DFT results

formula; space group; system; method; remark; result
OH* dissociation to H* and O* on the Si-terminated TaSi2(10-12) surface; -; -; harmonic transition-state theory on RPBE//rev-vdW-DF2; the surface itself rearranges; log10 of the reverse rate constant in s⁻¹ at 300 °C, per site at unit coverages 1.6
amorphous SiO2 surface with an OH density of 4.1 nm⁻²; -; reaction O-H* + Si(OH)(OtBu)3 → O-Si(OH)(OtBu)2* + tBuOH (Si(OH)(OtBu)3 = tris(tert-butoxy)(hydroxy)silane), 1.45 nm² cell; r2SCAN+rVV10; "one patch of a glass that a learned potential made; the slab has a lower form"; "H–O separation at the saddle point for the bond that forms 1.02 Å; Si–O separation at the saddle point for the bond that forms 2.08 Å; d_TS(O–H) of the bond cleaved in the reaction 1.52 Å; d_TS(Si–O) of the bond cleaved in the reaction 1.79 Å; lower bound on the imaginary frequency along the reaction coordinate at the transition state 168 cm-1"
a-In–Ga–Zn–O with cation ratio In:Ga:Zn = 1:3:2; -; "O atom (neighbours Ga at 1.85 Å (which has 4 O), In at 2.14 Å (4 O), Zn at 2.14 Å (4 O), Zn at 2.16 Å (5 O); 2.4 Å from the defect) at an O vacancy (charge +2; the missing O was bonded to 1 In, 1 Ga and 2 Zn; nearest metals In at 2.4 Å, Zn at 2.5 Å, Zn at 2.8 Å, Ga at 3.0 Å and Ga at 3.3 Å), 1 eV broadening, energy scale calibrated to ZnO's measured peak"; LAK with a full core hole on r2SCAN geometries; "such values missed their lab check; a learned potential made the glass"; "O K-edge absorption threshold (taken at a cross-section of 0.25 Mb) 532.26 eV; O K-edge XAS centroid (528–548 eV) 538.27 eV; 1st peak energy in O K-XANES (of 4 peaks) 533.9 eV; absorption peak position E_peak at the O K edge (peak 2 of 4) 536.2 eV; oxygen K-edge NEXAFS peak position (3rd peak out of 4) 543.4 eV; energy of the 4th of 4 peaks in the oxygen K-edge X-ray absorption spectrum 546.6 eV"
isolated neutral Mn–Ni diatomic system; -; lowest electronic state found, spin-unrestricted; scalar-relativistic MP2; unlike r2SCAN's; "difference between the numbers of majority- and minority-spin electrons at 1.2 Å 1; difference between the numbers of majority- and minority-spin electrons at 1.3 Å 1; difference between the numbers of majority- and minority-spin electrons at 2 Å 7"
reaction Ir(acac)(CO)2* + O* → Ir(CH3C(O)CC(CH3)O)(CO)2* + OH* on Ir(111) precovered with 5.0 O per nm²; -; 1.61 nm² cell, acac: acetylacetonate; harmonic transition-state theory on optB88-vdW//rev-vdW-DF2; "the same calculation in rev-vdW-DF2 missed its lab check on clean surfaces' barriers; may be too fast, as any rise to the separated fragments isn't counted"; "log10 of the forward rate constant in site⁻¹ s⁻¹ at 200 °C and unit coverages -6.6; log10 of the forward rate constant in site⁻¹ s⁻¹ at 300 °C and unit coverages -3.4; log10 of the forward rate constant in site⁻¹ s⁻¹ at 400 °C and unit coverages -1.1"
rutile TiO2; P4_2/mnm, No. 136; H at an interstitial site (H_i), charge +1, atom: O with 1 H at 0.98 Å and 3 Ti at 2.11 to 2.13 Å, 1.0 Å from the defect; r2SCAN ΔSCF; "such values missed their lab check; r2SCAN's shift here is within 25% of that measured for like bonds"; "E_B(O 1s) − E_B(O 1s, perfect crystal) 1.68 eV; initial-state term of ΔE_B(O 1s) (defective minus perfect crystal) 0.74 eV; final-state contribution to the O 1s core-level shift relative to the perfect crystal 0.94 eV"
antipolar Pbca phase of HfO2 with 6.25% of the cations replaced by Gd, another 6.25% by Sc and 3.12% of the O atoms removed for charge compensation; -; stress-free, one quasi-random Hf28Gd2Sc2O62 cell; r2SCAN+rVV10; not checked against measurements; "shortest pseudocubic lattice parameter 5.026 Å; second-longest pseudocubic lattice parameter 5.098 Å; longest pseudocubic lattice parameter 5.226 Å"
bare TiN(100) slab; -; "reaction [C4H7O]* + Ru(EtCp)(dmpd) → dmpd* + [C4H7O]Ru(EtCp)* (Ru(EtCp)(dmpd) = (2,4-dimethylpentadienyl)(ethylcyclopentadienyl)ruthenium) at a full inhibitor layer of butanal (bound by butanal → C4H7O* + ½ H2; 5.6 per nm²), less one molecule per cell,, 1.78 nm² cell, gas at 10 Pa"; transition-state theory on optB88-vdW//r2SCAN+rVV10; "not checked against measurements; a structure isn't fully relaxed; from a constrained structure, not a true saddle; the final products' energy is unknown; with estimated vibrations"; "log₁₀ of the net reaction rate per surface site (s⁻¹) at 150 °C, side reactions ignored -48.6; log₁₀ of the net reaction rate per surface site (s⁻¹) at 250 °C, side reactions ignored -39.6; log₁₀ of the net reaction rate per surface site (s⁻¹) at 350 °C, side reactions ignored -33.5"
amorphous InGaZnO4 with a low mass density of 4.75 g cm⁻³; -; "O atom (bonded to 2 In and 1 Zn; 2.51 Å from the defect) at interstitial H (charge -1; as H on metal; nearest metals In at 1.9 Å, Zn at 1.9 Å, In at 2.3 Å, Ga at 3.1 Å and In at 3.3 Å)"; DFT (r2SCAN); "such values missed their lab check; a learned potential made the glass; usually not the lowest form at this charge; includes a lasting rearrangement of the glass"; "¹⁷O quadrupolar coupling constant C_Q 3.83 MHz; asymmetry η_Q of the quadrupole coupling tensor 0.45"
Ru(0001) (clean surface); -; "reaction PhCOOH → C7H5O2* + H* (by O-H scission; PhCOOH = benzoic acid), 1.01 nm² cell"; r2SCAN+rVV10; -; "d_TS(O–H) of the bond cleaved in the reaction 1.31 Å; lower bound on the imaginary frequency along the reaction coordinate at the transition state 1391 cm-1; ΔZPE‡ relative to the separated reactants -0.30 eV"
T-phase (P42/nmc) HfO2 (100) film with 8 layers of metal ions and vacuum on both sides; -; indexed on a 3.6 × 3.6 × 5.2 Å cell, with 1 H2O taken up on each face per 37 Å² cell; r2SCAN+rVV10; "not checked against measurements; it may have no barrier to the lower form; sensitive to the arrangement of H; only metastable"; "⟨d_bond⟩ in cation layer 1 from the higher-E_vac face 2.075 Å; ⟨d_bond⟩ in cation layer 2 from the higher-E_vac face 2.114 Å; ⟨d_bond⟩ in cation layer 3 from the higher-E_vac face 2.168 Å; ⟨d_bond⟩ in cation layer 4 from the higher-E_vac face 2.145 Å; ⟨d_bond⟩ in cation layer 5 from the higher-E_vac face 2.147 Å; ⟨d_bond⟩ in cation layer 6 from the higher-E_vac face 2.129 Å"
adsorbed SiH2Cl2 on the Si-terminated (011) surface of MnP-type RhSi (axis convention b < a < c); -; -; rev-vdW-DF2; "this method missed its lab check on binding energies; some starts fell apart, so it may be short-lived"; "Gibbs adsorption energy within the harmonic approximation at 200 °C and 10 Pa 0.68 eV; Gibbs adsorption energy within the harmonic approximation at 300 °C and 10 Pa 0.91 eV; Gibbs adsorption energy within the harmonic approximation at 400 °C and 10 Pa 1.14 eV"
h-BN; -; W substituting for B (W_B); hybrid DFT (HSE06); -; "distance between W and its nearest neighbor N in the -1 charge state 1.95 Å; magnitude of the W displacement from its lattice site for defect charge -1 1.43 Å; distance between W and its nearest neighbor N in the -2 charge state 2.01 Å; magnitude of the W displacement from its lattice site for defect charge -2 1.45 Å"
F⁻-promoted hydrolytic cleavage of the Si–N bond of Si(OH)3-N(SiH3)2 (a cluster representing silicon nitride) in water; -; 3 further explicit waters, etchant at 1 mol/L, direct path with no adduct; ωB97M-V/SMD//B3LYP-D4; "this method missed its lab check; ωB97M-V's Si-N barriers are far below those from measured etch rates"; "Gibbs free energy barrier at 25 °C (largest rise from the reactants or any preceding minimum) 95.7 kJ/mol; log10 k (Eyring, per bond, k in s⁻¹, 25 °C, 1 M etchant) -4.0; dilute-limit log k at 25 °C (k = second-order Eyring rate constant per bond in M⁻¹ s⁻¹) -4.0"
gas-phase reaction GaMe2(NHMe) → GaHMe2 + HN=CH2; -; -; transition-state theory on r2SCAN-D4//PBE0-D3(BJ); "not checked against measurements; the saddle lies below the separated products"; "lg(k∞/s⁻¹) at T = 200 °C -3.9; lg(k∞/s⁻¹) at T = 300 °C -1.0; lg(k∞/s⁻¹) at T = 400 °C 1.1"
inward diffusion of O at the ferromagnetic Co(0001) surface; -; 2.1 O atoms/nm², from its most stable site up to 2.15 Å deep to that 2.15 to 4.3 Å deep; rev-vdW-DF2 + harmonic transition-state theory; -; "common logarithm of the first-order rate constant (s⁻¹) at 200 °C -6.1; common logarithm of the first-order rate constant (s⁻¹) at 300 °C -2.8; common logarithm of the first-order rate constant (s⁻¹) at 400 °C -0.5"
the gas-phase insertion In(CH3)3 + SiF2 → In(SiF2CH3)(CH3)2; -; -; ωB97X-D3(BJ); -; "q(In) (Hirshfeld, product) 0.51 e; q(Si) (Hirshfeld, product) 0.34 e"
perovskite SrTiO3 with 3 Sr replaced by Ba in a supercell of 8 formula units; -; one quasi-random cell, stress-free, space group Cm, pseudocubic axes a ≤ b ≤ c, single domain at 0 K and fixed strain; DFT (LDA); "the same calculation in r2SCAN+rVV10 missed its lab check; functionals disagree over twofold along one direction; the cell is polar, so this may be a frozen ferroelectric's response; omits the quantum motion that keeps real SrTiO3 non-polar"; "lowest principal static dielectric constant 179; intermediate principal static dielectric constant 349; static dielectric constant ε_s (largest principal component) 396"
polar orthorhombic (Pca21) Hf0.5Zr0.5O2 with Mg on 3.12% of the cation sites and compensating vacancies on 1.56% of the O sites; -; (111) film at -2% biaxial strain, one quasi-random Zr16Hf15MgO63 cell, single domain, axis 1 the long one and 3 along the polarization as counted from fluorite; r2SCAN+rVV10; not checked against measurements; "elastic stiffness coefficient c11 (Voigt notation) 421 GPa; elastic stiffness coefficient c22 (Voigt notation) 407 GPa; elastic stiffness coefficient c33 (Voigt notation) 394 GPa; elastic stiffness coefficient c23 (Voigt notation) 138 GPa; elastic stiffness coefficient c13 (Voigt notation) 136 GPa; elastic stiffness coefficient c12 (Voigt notation) 174 GPa"
gas-phase fragmentation of SeCl3⁺ to Cl⁺ and neutral SeCl2; -; -; ωB97M-V//ωB97X-D3(BJ); not checked against measurements; dissociation energy at 0 K 5.97 eV
amorphous oxide of Ga and Zn in the atomic ratio 1:5; -; "O atom (bonded to 1 Ga and 2 Zn; 3.47 Å from the defect) at interstitial H (charge +1; as a hydroxyl; nearest metals Zn at 2.6 Å, Zn at 2.7 Å, Zn at 2.8 Å, Zn at 3.0 Å and Zn at 3.0 Å)"; HSE06 on r2SCAN geometries; "such values missed their lab check; a learned potential made the glass; includes a lasting rearrangement of the glass"; ¹⁷O quadrupolar coupling constant C_Q 4.40 MHz
intermediate of the gas-phase oxygen transfer CoCp(CO) + N2O → CoOCp(CO) + N2; -; triplet, with both the old and the new bonds; PBE0-D3(BJ)//ωB97X-D3(BJ); not checked against measurements; ΔH(298 K) relative to separated reactants 54.6 kJ/mol
gaseous MnBr(CO)3; -; name: bromotricarbonylmanganese; PBE0-D3(BJ)//ωB97X-D3(BJ); -; "quintet energy relative to the singlet without ZPE or thermal corrections 0.25 eV; relative electronic energy of the triplet (singlet = 0) 0.37 eV"
a-In–Ga–Zn–O with cation ratio In:Ga:Zn = 1:3:6; -; "O atom (of a hydroxyl; neighbours Zn at 1.92 Å (which has 3 O), Zn at 2.04 Å (5 O); H at 0.990 Å; 0.99 Å from the defect) at an O vacancy holding two H (charge +2; as one H on metal and a hydroxyl; the missing O was bonded to 1 In, 1 Ga and 2 Zn; nearest metals Ga at 1.9 Å, Zn at 2.0 Å, Zn at 2.2 Å, In at 3.1 Å and Ga at 3.5 Å)"; DFT (r2SCAN); "not checked against measurements; a learned potential made the glass; without the cell's charged background, about 0.2 eV higher per unit of positive charge; with the core hole its sign may differ"; "O 1s BE shift (initial state only) vs. mean O BE of the defect-free film 0.52 eV; initial-state O 1s core-level binding energy shift relative to the same atom in the defect-free structure 1.21 eV"
CH3C(C)CH(a) → CH3C(C)C(a) + H(a) on the Ni(111) facet; -; -; RPBE//rev-vdW-DF2; not checked against measurements; reaction energy E_rxn, non-interacting separate adsorbates 0.17 eV
α-Al2O3(0001), hydroxylated, 15.3 bridging OH groups/nm²; -; "reaction O-H* + O-SiH2Cl* → (O)2SiH2* + HCl (later ligand exchange; following O-H* + SiH2Cl2 → O-SiH2Cl* + HCl; the grafted Si is bonded to one O of the surface), 1.37 nm² cell"; HSE06-D3(BJ)//r2SCAN+rVV10; r2SCAN+rVV10 missed its lab check on barriers; "forward reaction barrier, E_a,fwd 0.47 eV; reverse activation energy from an intermediate 0.19 eV; energetic span δE, max(E_j − E_i) with state j after state i, desorption included 0.80 eV"
gaseous PtF3; -; 10 Pa in 100 Pa of N2; unimolecular rate theory on PBE0-D3(BJ); "the same calculation in ωB97M-V missed its lab check on main-group rates; spin-orbit coupling is treated only roughly"; "log10 of the upper limit to the total single-step unimolecular decomposition rate in s⁻¹ at 100 °C -17.7; log10 of the upper limit to the total single-step unimolecular decomposition rate in s⁻¹ at 200 °C -11.6; log10 of the upper limit to the total single-step unimolecular decomposition rate in s⁻¹ at 300 °C -7.6; log10 of the upper limit to the total single-step unimolecular decomposition rate in s⁻¹ at 400 °C -4.9; temperature at which the upper bound on the total single-step unimolecular decomposition rate constant reaches 0.01 s⁻¹ 560 °C"
rhombohedral MoAl5; R-3c, No. 167; antisite Al on the Mo sublattice (Al_Mo); r2SCAN + dilute-defect thermodynamics; not checked against measurements; effective defect formation energy in the stoichiometric compound at low temperature 0.95 eV
ZnO in the wurtzite structure; -; stress-free, lowest unconstrained path found for polarization reversal in 48 formula units; DFT (LDA); not checked against measurements; activation barrier for ferroelectric switching 67.2 meV per formula unit
cubic Mo; Im-3m, No. 229; (110) cleavage with S replacing Mo atoms at the fracture plane, 3.56 S per nm² or 1 per 4 primitive cells of the plane, neutral cell, cut between atomic planes 2.23 Å apart, with S on the relaxed surface after cleaving; DFT (r2SCAN); -; "net Bader charge of sulfur -0.92 e; minimum S-Mo distance 2.402 Å; vertical position of S with respect to the outermost host atom (positive outward) 1.18 Å"
the reaction 31 Ni(Me-amd)2(g) + 12 SiH4(g) → Ni31Si12(s) + 62 CH3NC(CH3)NCH2(g) + 55 H2(g); -; Me-amd: N,N'-dimethylacetamidinate; RPBE//rev-vdW-DF2; this method missed its lab check, putting depositions too far uphill; "reaction energy without zero-point or thermal corrections 25.83 eV; Gibbs free energy change at 200 °C for gaseous reactants and products each at 1 bar -33.96 eV; Gibbs free energy change at 300 °C for gaseous reactants and products each at 1 bar -44.23 eV; Gibbs free energy change at 400 °C for gaseous reactants and products each at 1 bar -54.62 eV"
reaction TiCpCl3* → TiCpCl2* + Cl* on Si-terminated TiSi(210) (axes b < c < a); -; -; optB88-vdW//rev-vdW-DF2; this method puts whole depositions too far uphill; reaction energy E_rxn, non-interacting separate adsorbates -0.45 eV